Simulation summary

## tetragonal ScLuAs2O8 (I-4)
MS2 results
remark: doubtful: it includes the strain energy of another functional's geometry
mixing energy relative to LuAsO4 and ScAsO4 in the I41/a structure: 6.230 meV per atom